Calculated properties

Calculations on Sr2Ag2CoO2Se2 in I4/mmm, tetragonal with SevenNet-l3i5 (machine-learned potential) yield a Voigt–Reuss–Hill shear modulus of 28.51 GPa, an E_Hill of 74.35 GPa, a C11 of 111.1 GPa, a C12 of 64.26 GPa, a C13 of 42.32 GPa and a C33 of 72.49 GPa. Calculations on zirconium disulfide (ZrS2) in R-3m, rhombohedral with r²SCAN+rVV10 yield a Voigt–Reuss–Hill shear modulus of 21.75 GPa, an E_Hill of 54.67 GPa, a C11 of 140.9 GPa, a C12 of 29.41 GPa and a C13 of 9.67 GPa. Calculations on La4Fe4AlGa in C2, monoclinic with PET-OMat-S (machine-learned potential) yield a Voigt–Reuss–Hill shear modulus of 18.63 GPa, an E_Hill of 49.09 GPa, a Poisson's ratio ν_H in the Hill approximation of 0.318, a polycrystalline longitudinal sound velocity of 3.180 km/s, a transverse elastic wave velocity in the polycrystal of 1.643 km/s and a Debye temperature Θ_D from the average sound velocity of 198.3 K. With PET-MAD-S 1.6 (machine-learned potential), we obtain for kesterite Cu2HgSnSe4 a Voigt–Reuss–Hill shear modulus of 19.45 GPa, an E_Hill of 52.39 GPa, a C11 of 71.06 GPa, a C12 of 49.57 GPa, a C13 of 50.06 GPa and a C33 of 71.99 GPa. Calculations on Sm2ZnSi in P4/mmm, tetragonal with SevenNet-0 (machine-learned potential) yield a Voigt–Reuss–Hill shear modulus of 16.62 GPa, an E_Hill of 45.69 GPa, a C11 of 84.06 GPa, a C12 of 38.01 GPa, a C13 of 57.57 GPa and a C33 of 75.58 GPa. With MACE-MPA-0 (machine-learned potential), we obtain for Mo2GaC in P-6m2, hexagonal a Voigt–Reuss–Hill shear modulus of 86.37 GPa, an E_Hill of 227.8 GPa, an energy relative to the P63/mmc phase of 62.46 meV/atom, a Poisson's ratio ν_H in the Hill approximation of 0.319, a polycrystalline longitudinal sound velocity of 6.056 km/s and a transverse elastic wave velocity in the polycrystal of 3.123 km/s. With DFT-PBEsol, we obtain for TiMnIrSn in F-43m, cubic a Voigt–Reuss–Hill shear modulus of 102.3 GPa, an E_Hill of 265.9 GPa, a C11 of 347.0 GPa, a C12 of 157.8 GPa and a C44 of 107.8 GPa. With MACE-MPA-0 (machine-learned potential), we obtain for BaAgNiAl5 in C2/c a Voigt–Reuss–Hill shear modulus of 40.74 GPa, an E_Hill of 102.5 GPa, a Γ-point frequency of the computational cell's topmost phonon branch of 396.6 cm^-1, an energy relative to the ordered Imm2 structure of -10.59 meV/atom, a Poisson's ratio ν_H in the Hill approximation of 0.258 and a polycrystalline longitudinal sound velocity of 5.188 km/s.